{"formula": "fluorinated bixbyite In2O3(111), with 3.4 F per nm²", "case": "ligand transfer F* + AlCl(CH3)2 → Cl* + AlF(CH3)2, which hands Cl to a top In atom (originally bonded to 3 O and 3 F), 1.78 nm² cell", "xc": "ωB97M-V//r2SCAN+rVV10", "remark": "r2SCAN+rVV10 missed its lab check on barriers; a higher saddle may lie on the way; a lower path may exist; the reagent may bind far more strongly at the surface's O; the saddle may be that of another motion", "energy barrier from the adsorbed state [eV]": 1.30}
{"formula": "orthorhombic (Pca2_1) Hf0.5Zr0.5O2(001) ferroelectric capacitor with W(110) electrodes at zero bias", "case": "8 cation planes thick, ordered alloy, bcc W strained to fit the film, abrupt single-domain model, polarization counted from cubic fluorite, with Sr in place of all the outermost cations and 1 O removed for each outermost cation at its top interface, polarized away from the top interface", "xc": "r2SCAN+rVV10", "remark": "the same calculation in HSE06 missed its lab check", "Schottky barrier for electrons Φ_Bn (P away from the contact) [eV]": 1.02, "n-type Schottky barrier with polarisation pointing towards the interface [eV]": 2.08, "φ_Bp at the interface where P points from the electrode into the film [eV]": 3.60, "hole injection barrier at the electrode to which the polarization points [eV]": 2.55}
{"formula": "diamond cubic Si", "sg": "Fd-3m", "case": "Zn on Si's site next to interstitial Cr, charge +1, spin 3/2, about C3v symmetry", "xc": "HSE06", "remark": "may be spin-contaminated", "total spin population on the Cr atoms [electrons]": 3.61, "total spin population on the Si atoms [electrons]": -0.47, "total spin population on the Zn atoms [electrons]": -0.14}
{"formula": "the reaction Rh(CH2CHCH2)(CH2CHCH)* → Rh(CH2CHCH2)* + CH2CHCH* on Al/Rh-terminated RhAl(110) precovered with 3.0 I per nm²", "case": "1.01 nm² cell", "xc": "r2SCAN+rVV10//rev-vdW-DF2", "remark": "this method puts whole depositions too far uphill", "ΔE of reaction with adsorbates at infinite separation [eV]": 0.13}
{"formula": "O interstitial in an amorphous In-Ga mixed oxide (In:Ga = 3:1 by moles of metal)", "xc": "HSE06 (relaxed in HSE06)", "remark": "a learned potential made the glass; not checked against measurements, and a related check on crystals missed", "σ(U) over sites [eV]": 0.41}
{"formula": "dissociation of adsorbed Si3H8 into adsorbed SiH3SiH2 and SiH3 on the Ni/Si-terminated NiSi(111) surface bearing 6.9 Cl atoms per nm²", "case": "periodic surface cell of 1.16 square nanometres", "xc": "harmonic transition-state theory on optB88-vdW//rev-vdW-DF2", "remark": "the same calculation in rev-vdW-DF2 missed its lab check on clean surfaces' barriers", "log10(k_rev/s⁻¹) at 300 °C, per site at unit coverages": -11.2, "log10 of the probability of reaction per impinging gas molecule at 300 °C, provided the layer does not block it": -20.5}
{"formula": "the aqueous equilibrium [Co(H2O)6]³⁺ + C6H4N3⁻ ⇌ [Co(C6H5N3)(OH)(H2O)4]²⁺ + H2O", "case": "ligand, in any protonation state: benzotriazole", "xc": "r2SCAN-D4/SMD//B3LYP-D4 with 12 explicit outer waters", "remark": "the same calculation in ωB97M-V/SMD missed its lab check; the method's mean absolute error on like measurements is 2.9 log units", "log₁₀ K_bind (25 °C)": 10.5}
{"formula": "F-terminated m-HfO2(-111) (18.3 F nm⁻²)", "case": "ligand transfer F* + HBr → Br* + HF, which hands Br to a top Hf atom (originally bonded to 5 F and 3 O), in-plane supercell area: 1.31 nm2", "xc": "RPBE//r2SCAN+rVV10", "remark": "not checked against measurements; a surface atom is also pulled from its site; other bonds change too; the starting site has a lower form; the surface is metastable, as it has a lower form", "energy of reaction from the isolated reactants to the adsorbed products, without desorption [eV]": -0.56}